Simulation summary

Ti4AgGaC2 (P63/mmc) by r2SCAN → density of states at the Fermi energy 0.51 per eV per atom
SnTaNbO6 (P-31c) by r2SCAN → average volume of tin atoms by Bader partitioning 19.6 Å3, average volume of tantalum atoms by Bader partitioning 9.1 Å3, average volume of niobium atoms by Bader partitioning 9.0 Å3, average volume of oxygen atoms by Bader partitioning 14.7 Å3